Calculations on Y substituting for In in rock-salt InP (Fm-3m) (1 in 16) with LDA (remark: doubtful: it includes the strain energy of another functional's geometry) yield a substitution energy E_sub of -2.64 eV.